{"formula": "a-Ta2O5 slab with 4.7 surface OH per nm²", "case": "reaction C5H13O2Si* + H* → C3H8 + C2H6O2Si* at a full inhibitor layer of trimethoxy(propyl)silane (bound by Si(nPr)(OMe)3 + H* → SiC5H13O2* + CH4O; 1.6 per nm²), 1.27 nm² of surface per supercell", "xc": "transition-state theory on HSE06-D3(BJ)//r2SCAN+rVV10", "remark": "r2SCAN+rVV10 missed its lab check on layers' densities and losses; one patch of a glass that a learned potential made; the loss may only thin the layer; the slab has a lower form; with estimated vibrations", "log₁₀ of the net reaction rate per surface site (s⁻¹) at 150 °C, side reactions ignored": -8.6, "log₁₀ of the net reaction rate per surface site (s⁻¹) at 250 °C, side reactions ignored": -4.4, "log₁₀ of the net reaction rate per surface site (s⁻¹) at 350 °C, side reactions ignored": -1.6, "log₁₀ of the net reaction rate per surface site (s⁻¹) at 450 °C, side reactions ignored": 0.5}
{"formula": "gas-phase DEA channel TaCl(OH) + e⁻ → TaCl + OH⁻", "xc": "ωB97M-V//ωB97X-D3(BJ)", "remark": "not checked against measurements; includes a large, rough spin-orbit shift; a ground state's spin is unsure", "0 K thermochemical threshold energy [eV]": 3.71}